First-principles data

amorphous multicomponent oxide with In, Ga and Zn cations in a mole ratio of 2:1:3, O atom (bonded to 3 In and 1 Zn; 3.07 Å from the defect) at interstitial H (charge -1; as a hydroxyl; nearest metals In at 2.5 Å, In at 2.5 Å, Zn at 2.9 Å, In at 2.9 Å and Zn at 3.0 Å) by r2SCAN (remark: such values missed their lab check; a learned potential made the glass; metals trap two of the electrons, and in HSE06 such forms are almost never as stable as charge +1; includes a lasting rearrangement of the glass) => oxygen-17 quadrupolar coupling C_Q 3.57 MHz, EFG asymmetry parameter η 0.81